Task: estimate the transition-state theory on r2SCAN+rVV10 result for the reaction O-H* + Ru(EtCp)2 → O-Ru(EtCp)* + EtCpH (Ru(EtCp)2 = bis(ethylcyclopentadienyl)ruthenium) at a full inhibitor layer of butylphosphonic acid (bound by BuPO3H2 + OH* → PC4H10O3* + H2O; 4.7 per nm²), less one molecule per cell, on amorphous Ta2O5 with 4.7 OH per nm² (1.27 nm² cell, gas at 10 Pa) (remark: not checked against measurements; from a constrained structure, not a true saddle; one patch of a glass that a learned potential made; the reference layer relaxed to a lower form; the separated products may be too high; the slab has a lower form; with estimated vibrations).
Answer: log10 of the site-normalized net reaction rate in s⁻¹ at 150 °C, with competing channels neglected -29.3, log10 of the site-normalized net reaction rate in s⁻¹ at 250 °C, with competing channels neglected -24.1 and log10 of the site-normalized net reaction rate in s⁻¹ at 350 °C, with competing channels neglected -20.6

Task: estimate the harmonic transition-state theory on optB88-vdW//rev-vdW-DF2 result for the surface reaction CH$_2$CCHCH(ads) + O(ads) → CHCHCCH(ads) + OH(ads) on Ru(10$\bar{1}$5) (remark: the same calculation in rev-vdW-DF2 missed its lab check on barriers).
Answer: log₁₀(k$_1$/s⁻¹), forward step, per site with θ = 1 for each adsorbed reactant, T = 200 °C -0.3, log₁₀(k$_1$/s⁻¹), forward step, per site with θ = 1 for each adsorbed reactant, T = 300 °C 2.0, log₁₀(k$_1$/s⁻¹), forward step, per site with θ = 1 for each adsorbed reactant, T = 400 °C 3.7 and common logarithm of the rate constant of the back reaction in s⁻¹ per site, at 300 °C and unit coverages 2.9

Task: estimate the r2SCAN+rVV10 result for tetragonal (P42/nmc) ZrO2 with Al on 6.25% of the cation sites and Ta on 6.25% of the cation sites (stress-free, one quasi-random Zr28Al2Ta2O64 cell).
Answer: V per cation 33.52 Å3

Q: What does a collision-limit estimate on ωB97M(2)//PBE0-D3(BJ) give for the gas-phase reaction SnCl4(NMe3) → SnCl4 + NMe3 (remark: not checked against measurements)?
A: The log10 of an upper bound on the high-pressure rate constant in s⁻¹ at 200 °C is 10.1, the log10 of an upper bound on the high-pressure rate constant in s⁻¹ at 300 °C is 11.6 and the log10 of an upper bound on the high-pressure rate constant in s⁻¹ at 400 °C is 12.6.

Q: What does optB88-vdW//r2SCAN+rVV10 give for the reaction Hf(NEtMe)4 → C12H31HfN4* + H* (by C-H scission, with further changes of bonds; Hf(NEtMe)4 = tetrakis(ethylmethylamido)hafnium) on clean (001) surface of C54-type TiSi$_2$ (surface cell area 1.57 nm²) (remark: not checked against measurements; other bonds change too; the slab has a lower form)?
A: The E(adsorbed products) − E(separated reactants) is -2.33 eV.

Q: What does DFT-r2SCAN give for BaNi$_2$P$_2$ (barium nickel phosphide) (#139) (crystal structure from r2SCAN)?
A: The ⟨v$_F$⟩ is 5.33 ×10⁵ m/s.

Task: estimate the r2SCAN+rVV10 result for the reaction Sn(NMe2)4 → Sn(NMe2)3* + NMe2* (dissociative adsorption) on uncovered TiN(100) surface (1.16 nm² supercell).
Answer: ΔE$_{ZPE}$ of the product state, referenced to the separated reactants -0.02 eV

Task: estimate the transition-state theory on rev-vdW-DF2 on r2SCAN+rVV10 geometries result for one N2 molecule on free-standing monolayer h-BN with a triangular nine-atom hole (six B and three N) whose 9 rim atoms each carry one H (remark: not checked against measurements; a lower path may be missing; rough, by a factor of ten or more; no tunnelling).
Answer: log10 of the through-sheet barrier-crossing rate (s⁻¹ per pore, from the gas phase at 1 bar, 25 °C) 4.9 and log10 of the through-sheet barrier-crossing rate (s⁻¹ per pore, from the gas phase at 1 bar, 400 °C) 6.1

Task: estimate the ωB97M-V/C-PCM//B3LYP-D4 result for Si–O bond scission in aqueous Si(OSiH$_3$)(OH)F-OSiH$_3$, a molecular model of SiO$_2$, by H2O with the aid of H$_3$PO$_4$ (plus 3 explicit H2O, etchant conc. 1 M, proceeding associatively) (remark: this method missed its lab check).
Answer: Gibbs energy ΔG of the post-reactive complex relative to the reactants at infinite separation (25 °C) 30.6 kJ/mol

Q: What does optB88-vdW on rev-vdW-DF2 geometries give for an ordered monolayer of the amine C18H39N (R-NH2 → RNH2*, R = octadecyl) on unmodified cobalt (0001) (packing density 4.76 molecules/nm², 1 per supercell) (remark: not checked against measurements; noisy by about 0.05 eV)?
A: The bare-surface work function Φ$_0$ is 5.25 eV.

Task: estimate the r2SCAN ΔSCF on r2SCAN+rVV10 geometries result for a C atom (bonded to 3 H and Al, and to Al of the surface; one of 3 alike) of intact adsorbed AlMe3 on bare alpha-Al$_2$O$_3$ (0001) (at a coverage of 0.73/nm²) (remark: not checked against measurements; at best metastable, as a reacted form is lower).
Answer: shift in C 1s binding energy from that of C bonded to 3 H and Al in gaseous trimethylaluminum (TMA) 0.13 eV, C 1s XPS binding energy shift due to initial-state effects, relative to C attached to 3 H and Al in trimethylaluminum (TMA) vapor 1.17 eV and final-state (screening) part of the C 1s shift (relative to C bonded to 3 H and Al in gaseous AlMe3) -1.04 eV

Q: What does DFT-HSE06 give for O vacancy decorated with 2 F atoms near the amorphous HfO$_2$/amorphous In$_2$O$_3$ interface (distance from interface 1 into the amorphous In$_2$O$_3$: 6.5 Å) (remark: one site in one model; shallow levels aren't counted)?
A: The stable charge state at the a-In$_2$O$_3$ VBM is 1 e and the stable defect charge for the Fermi level at the bottom of the conduction band of amorphous In$_2$O$_3$ is 0.00 e.